[HSE06 ΔSCF on r2SCAN+rVV10 geometries] α-cristobalite SiO2(101) with 4.9 single silanols per nm², C atom (in C5H14InO; bonded to 3 H and In; one of 2 alike) of reacted InMe2(OiPr) (turned into C5H14InO (with H from the slab, on O)), coverage 0.61 per nm² (remark: its lab check passed, but had no case like this; other products may be lower): core-level C 1s binding energy (from the vacuum level of the adsorbate-free surface, calibrated to one measured line) = 289.58 eV